crystal  case  theory  remark  Eth (thermochemical, 0 K) [eV]
PH2⁺ + PH2 + 2e⁻ channel in electron ionization of gaseous P2H4  parent molecule: diphosphane  B2GP-PLYP-D3(BJ)//ωB97X-D3(BJ)  not checked against measurements  12.14
reaction GaFI(g) + e⁻ → GaF⁺(g) + I(g) + 2e⁻  -  ωB97M-V//ωB97X-D3(BJ)  not checked against measurements  11.23
gas-phase dissociative ionization e⁻ + CoEt(CO)3 → CoEt(CO)2 + CO⁺ + 2 e⁻  -  PBE0-D3(BJ)//ωB97X-D3(BJ)  not checked against measurements  15.11
Hf(GeH3)Cl2⁻ + Cl dissociation channel of electron attachment to an isolated Hf(GeH3)Cl3 molecule  -  r2SCAN-D4//ωB97X-D3(BJ)  not checked against measurements; a ground state's spin is unsure  4.02